Computed values

Calculations on tricarbonyl(2,3-dimethylbutadiene)ruthenium adsorbed on hydroxylated m-ZrO2(-111) with 4.5 bridging OH/nm² (1.33 nm² cell) with transition-state theory on r2SCAN+rVV10 (remark: not checked against measurements) yield an Arrhenius activation energy of molecular desorption at 250 °C of 0.84 eV, a log10 of the prefactor of molecular desorption in s⁻¹ at 250 °C of 18.0, a common logarithm of k_des in s⁻¹ for the molecularly adsorbed species leaving intact at 150 °C of 8.0, a common logarithm of k_des in s⁻¹ for the molecularly adsorbed species leaving intact at 250 °C of 9.9, a common logarithm of k_des in s⁻¹ for the molecularly adsorbed species leaving intact at 350 °C of 11.2 and a common logarithm of k_des in s⁻¹ for the molecularly adsorbed species leaving intact at 450 °C of 12.1.

With transition-state theory on HSE06-D3(BJ)//r2SCAN+rVV10, we obtain for the reaction MoOF4 → MoOF3* + F* on wz-CoO(0001) with 5.7 bridging OH nm⁻², as a model of the native oxide on cobalt (1.40 nm² cell, gas at 10 Pa) (remark: r2SCAN+rVV10 missed its lab check on sticking probabilities; a higher saddle may lie on the way; includes a rearrangement of the surface; other bonds change too; the product can fall back, so it assumes a further step that takes 1 s) a log10 of the net rate per site in s⁻¹ at 150 °C, for this reaction in the absence of competing ones of -3.7, a log10 of the net rate per site in s⁻¹ at 250 °C, for this reaction in the absence of competing ones of -2.9, a log10 of the net rate per site in s⁻¹ at 350 °C, for this reaction in the absence of competing ones of -2.3 and a log10 of the net rate per site in s⁻¹ at 450 °C, for this reaction in the absence of competing ones of -1.9.

With PBEsol ΔSCF on r2SCAN+rVV10 geometries, we obtain for a Cl atom (in BClH2N; bonded to B) of the adsorbed product of the step N-BCl2* + NH3 → N-BCl(NH2)* + HCl (earlier: BCl3 binds at N-H and loses Cl as HCl) on β-Si3N4(0001) with 6.0 NH2 and 6.0 NH per nm² (coverage 0.67 per nm²) (remark: not checked against measurements; the product may have lower forms) a Cl 2p3/2 core-electron binding energy shift (ΔCEBE) relative to Cl bound to B in an isolated BCl3 molecule of -3.24 eV.

With rev-vdW-DF2, we obtain for AlH3(N(CH3)3)/Ru(0001) (remark: this method missed its lab check) an E_ads (negative if bound) of -4.16 eV and a formation energy referenced to solid Al and gas-phase CH4, NH3 and H2 of -1.56 eV.

With RPBE ΔSCF on r2SCAN+rVV10 geometries, we obtain for a surface Al atom (bonded to 6 Ni and 3 Al, and to S of the adsorbate; 0.1 Å above the adsorbate-free surface's top heavy atom) beside intact adsorbed COS on clean NiAl(110) slab (coverage 1.08 per nm²) (remark: its lab check passed, but had no case like this; its calibration, in a metal, may not carry over; at best metastable, as a reacted form is lower) an Al 2p3/2 binding energy (referenced to the Fermi level, calibrated to one measured line) of 72.72 eV.

Calculations on the reaction O-H* + O-AlCl2* → (O)2AlCl* + HCl (later ligand exchange; following O-H* + AlCl3 → O-AlCl2* + HCl; the grafted Al is bonded to one O and one OH of the surface) on a-InGaZnO4 surface, OH coverage 6.9 nm⁻² (1.16 nm² cell) with ωB97M-V//r2SCAN+rVV10 (remark: r2SCAN+rVV10 missed its lab check on barriers; may be largely strain; one patch of a glass that a learned potential made; the products lie above the transition state; the saddle covers only part of the step) yield an activation energy of 1.04 eV.

Calculations on Cu/Cu(111), single adatom at a B-type step with transition-state theory on RPBE with r2SCAN+rVV10's prefactor (remark: the same calculation in r2SCAN+rVV10 missed its lab check on barriers) yield a periphery-diffusion hopping rate per path along the foot of the step at 25 °C of 2.6e+07 s⁻¹, a periphery-diffusion hopping rate per path along the foot of the step at 100 °C of 2.6e+08 s⁻¹, a periphery-diffusion hopping rate per path along the foot of the step at 250 °C of 3.5e+09 s⁻¹ and a periphery-diffusion hopping rate per path along the foot of the step at 400 °C of 1.5e+10 s⁻¹.

Calculations on CH2NH* → CH2* + NH* on the Si-terminated TiSi(210) surface (b < c < a) with r2SCAN+rVV10//rev-vdW-DF2 (remark: not checked against measurements) yield a reaction energy at infinite separation of the adsorbed species of -1.16 eV.

Calculations on the dissociation of adsorbed CoH(PF3) into adsorbed CoH and PF3 on the Si-terminated CoSi2(111) surface with harmonic transition-state theory on RPBE//rev-vdW-DF2 (remark: the barrier may be too low, as DFT didn't follow the whole path) yield a log10 of the rate constant of the forward reaction in s⁻¹ at 200 °C of -0.3, a log10 of the rate constant of the forward reaction in s⁻¹ at 300 °C of 2.2, a log10 of the rate constant of the forward reaction in s⁻¹ at 400 °C of 4.0 and a lg(k_rev/s⁻¹) at 300 °C, site-normalised, unit coverages of 7.9.

With ωB97M-V/SMD//B3LYP-D4, we obtain for the Si-Ge bond-breaking step in wet etching of SiGe (modeled by the SiH(GeH3)(SiH3)-GeH3 cluster) by liquid water (3 further explicit waters, in pure water, associative path) (remark: this method missed its lab check; no saddle was found, so a constrained structure stands in for it) an electronic energy of TS2 (Si-Ge bond cleavage) relative to the separated reactants of 84.4 kJ mol⁻¹.

Calculations on gaseous AlMe2⁻ (singlet, anion of: dimethylaluminium) with ωB97X-D3(BJ) yield a Hirshfeld charge of the aluminum atom of -0.21 e and a Hirshfeld fragment charge per coordinated methyl group of -0.39 e.

Calculations on polar orthorhombic (Pca21) Hf0.5Zr0.5O2 with Y on 12.5% of the cation sites and Ta on 12.5% of the cation sites (stress-free, one quasi-random Hf12Zr12Y4Ta4O64 cell) with DFT-HSE06 (remark: not checked against measurements) yield an a of 5.271 Å, a b of 5.063 Å and a unit-cell parameter c of 5.093 Å.

With transition-state theory on HSE06-D3(BJ)//r2SCAN+rVV10, we obtain for trimethoxy(propyl)silane adsorbed on AlN(0001), with NH2 on three in four of the top Al atoms and NH3 on the rest (1.00 nm² cell) (remark: not checked against measurements; the polar slab has an unscreened field) an Arrhenius activation energy of molecular desorption at 250 °C of 0.70 eV, a common logarithm of k_des in s⁻¹ for the molecularly adsorbed species leaving intact at 150 °C of 9.8, a common logarithm of k_des in s⁻¹ for the molecularly adsorbed species leaving intact at 250 °C of 11.5 and a common logarithm of k_des in s⁻¹ for the molecularly adsorbed species leaving intact at 350 °C of 12.5.

Calculations on one Kr atom in glassy phosphosilicate network of composition Si32P4O74 with 0.125 P atoms per Si (at one cell's bottleneck, in a ring of 9 Si and 9 O atoms, centred 1.37 Å from the nearest atom of the undisturbed glass, closest contact Kr to O 2.73 Å) with PBE0-D3(BJ) on r2SCAN+rVV10 geometries (remark: not checked against measurements; the glass is a bond-switching model) yield a percolation barrier for permeation through the glass, measured from the free gas of 1.58 eV and a percolation barrier for diffusion through the glass, measured from the deepest site of 1.88 eV.

With PBE0-D3(BJ)//ωB97X-D3(BJ), we obtain for the gas-phase DI channel e⁻ + CF3CF=CH2 → 2e⁻ + CH2CFCF2 + F⁺ (parent molecule: 2,3,3,3-tetrafluoropropene) a thermochemical onset at 0 K of 22.19 eV.

Calculations on an O vacancy in amorphous In-Ga-Zn oxide (In:Ga:Zn = 1:2:1) with DD-PBE0 (remark: a learned potential made the glass; not checked against measurements) yield a site-to-site standard deviation of the minimum single-hop vacancy migration barrier, q = +2 of 0.39 eV.